First-principles data

With r2SCAN meta-GGA, we obtain for Sc at a Σ = 5 (001) twist boundary in bcc Mo (substitutional at the most open Mo site, one solute per 0.99 nm²) (remark: this method missed its lab check) an E_seg relative to a substitutional site in bulk Mo (negative if bound) of -0.45 eV.